Simulation summary

- monocation [Ru(H2PO4)(H2O)5]⁺ in water solution, octahedral, singlet, ligand bound by 1 phosphoryl O, protonated at phosphoryl O ×2; ligand, in any protonation state: phosphate: B3LYP-D4/C-PCM with no outer waters highest harmonic wavenumber 3802 cm-1